MoNi6In (P4/mmm) | DFT (r2SCAN) | room-temperature resistivity 45.6 μΩ·cm
Sc3RuGa2Al3 (P-62m) | DFT-PBEsol | room-temperature resistivity 27.3 μΩ·cm
TiMoAu (P4/nmm) | DFT (r2SCAN) | room-temperature resistivity 15.3 μΩ·cm
Sc2PdCu (P4/mmm), keeping the Sc2PdAg lattice | DFT (r2SCAN) (remark: doubtful) | room-temperature resistivity 24.9 μΩ·cm
TaWMo2P4 (Pmm2) | DFT (r2SCAN) | room-temperature resistivity 21.5 μΩ·cm
SrCa3Cu2 (P4mm) | DFT-PBEsol | room-temperature resistivity 18.6 μΩ·cm
ZrGaAl2 (I4/mmm) | DFT-PBEsol | room-temperature resistivity 11.7 μΩ·cm
Ti3MoN4 (P-6m2) | DFT (r2SCAN) | room-temperature resistivity 49.1 μΩ·cm